Computed values

formula	system	functional	remark	diffusion activation energy of the defect (charge state +1, 100–400 °C) [eV]	log D_0 (base 10, D_0 in cm²/s) from the Arrhenius relation D = D_0 exp(-E_a/kT), q = +1, 100 to 400 °C
low-density amorphous InGaZnO4 (mass density 5.53 g/cm³) containing an H_i defect	168-atom sample no. 1	HSE06 (relaxed in HSE06) + transition-state theory with r²SCAN prefactors	a learned potential made the glass; the activation energy is too high, to judge by measurements; the highest saddle's energy is only estimated	1.15	-1.0